Computed values

crystal, space group, functional, remark, result, lab value
Mg2Pt3In, P-3m1, r²SCAN, elastically unstable, crystal density 12.7 g cm⁻³, -
Fe5C2, "C2/c, no. 15", r²SCAN, elastically unstable, crystal density 7.66 g cm⁻³, -
Y2WO6, P212121, r²SCAN, -, crystal density 6.51 g cm⁻³, Y2WO6 (P21/m): density 6630 kg/m³
Ra3CoO5, I4/mcm, r²SCAN+U, -, crystal density 8.10 g cm⁻³; formation enthalpy with spin-orbit coupling -2.275 eV per atom, -